DFT results

## amorphous HfO2 film on amorphous SiO2, Hf atom (bonded to 8 O at 2.03 to 2.80 Å; bonded to the added O; 2.1 Å into the amorphous HfO2 from the interface) at interstitial O (charge -2; 2.8 Å into the amorphous HfO2 from the interface) in a stack
HSE06 ΔSCF results
remark: atoms' shifts narrowly missed their lab check; one small model of the interface; includes a wider rearrangement of the stack; atoms move off their sites; the frozen core made Hf's shifts 21% too large in test molecules
ΔEB(Hf 4f) relative to the same atom in the defect-free system: -0.89 eV

## monoclinic HfO2 (space group P2_1/c), S(O)–Mg(Hf) complex, charge +2, on the O site with 3 Hf at 2.04 to 2.14 Å, atom: Hf with 6 O at 2.02 to 2.24 Å and 1 S at 2.64 Å, 2.3 Å from the defect
PBEsol ΔSCF on r²SCAN geometries results
remark: such values missed their lab check, which had only other elements; the frozen core may make Hf's shifts 10 to 20% too large
change in hafnium 4f binding energy from its perfect-crystal value: 0.42 eV

## (100)-oriented orthorhombic Hf0.5Zr0.5O2 on amorphous SiO2, Hf atom (bonded to 7 O at 1.98 to 2.68 Å and 1 H at 2.04 Å; bonded to the added H; 0.8 Å into the orthorhombic Hf0.5Zr0.5O2 from the interface) at an O vacancy with added H (charge +1; 0.8 Å into the orthorhombic Hf0.5Zr0.5O2 from the interface) in a stack
HSE06 ΔSCF results
remark: atoms' shifts narrowly missed their lab check; one small model of the interface; the alloy is an ordered stand-in; the frozen core made Hf's shifts 21% too large in test molecules
ΔEB(Hf 4f) relative to the mean defect-free o-Hf0.5Zr0.5O2 line: 0.71 eV

## amorphous HfO2 on monolayer WS2, Hf atom (bonded to 5 O at 1.94 to 2.56 Å and 1 S at 2.93 Å; 2.0 Å from the defect's centre; 1.4 Å into the amorphous HfO2 from the interface) at an O dangling bond (backed by two Hf) (charge -1; 1.2 Å into the amorphous HfO2 from the interface) in a stack
PBEsol ΔSCF on HSE06+D3(BJ) geometries results
remark: atoms' shifts narrowly missed their lab check; one small model of the interface; the frozen core made Hf's shifts 21% too large in test molecules
Hf 4f binding energy shift relative to the average inside the defect-free amorphous HfO2: -0.78 eV
initial-state (IS) core-level shift ΔEIS of Hf 4f, with the mean binding energy inside the defect-free amorphous HfO2 taken as zero: -0.77 eV
Hf 4f binding energy shift arising from final-state effects, relative to the average line inside the amorphous HfO2 in the absence of the defect: -0.01 eV

## m-phase HfO2(001) film between TiN(111) contacts, Hf atom (bonded to 4 O at 2.02 to 2.22 Å and 1 Ti at 3.09 Å; 1.8 Å from the defect's centre; 2.5 Å into the monoclinic HfO2(001) from the electrode's outer plane) at an O vacancy (0.9 Å outside the electrode's outer plane) in a stack
r²SCAN ΔSCF results
remark: atoms' shifts narrowly missed their lab check; one small model of the interface; without the defect, a final state screened by an electron from the metal, up to 1 eV under the poorly screened one; the frozen core made Hf's shifts 21% too large in test molecules
ΔEB(Hf 4f) relative to the same atom in the defect-free system: 0.00 eV

## Si(110)/SiO2/HfO2 stack, Hf atom (bonded to 6 O at 1.97 to 2.34 Å and 1 H at 2.03 Å; bonded to the added H; 1.2 Å into the amorphous HfO2 from the SiO2/HfO2 interface nearest the channel's lower face) at interstitial H (charge -1; 0.6 Å into the amorphous SiO2 from the SiO2/HfO2 interface nearest the channel's lower face) in a stack
HSE06 ΔSCF results
remark: atoms' shifts narrowly missed their lab check; one small model of the interface; without the defect, a final state kept from drawing electrons into an empty level; a final state kept from drawing electrons into an empty level; the frozen core made Hf's shifts 21% too large in test molecules
ΔEB(Hf 4f) relative to the same atom in the defect-free system: -0.66 eV

## amorphous HfO2 film on amorphous Al2O3, Hf atom (bonded to 6 O at 2.05 to 2.27 Å and 1 F at 2.12 Å; bonded to the added F; 1.5 Å into the amorphous HfO2 from the interface) at an O vacancy with added F (charge +1; 0.1 Å into the amorphous Al2O3 from the interface) in a stack
r²SCAN ΔSCF on HSE06 geometries results
remark: atoms' shifts narrowly missed their lab check; one small model of the interface; includes a wider rearrangement of the stack; atoms move off their sites; the frozen core made Hf's shifts 21% too large in test molecules
ΔEB(Hf 4f) relative to the same atom in the defect-free system: 0.38 eV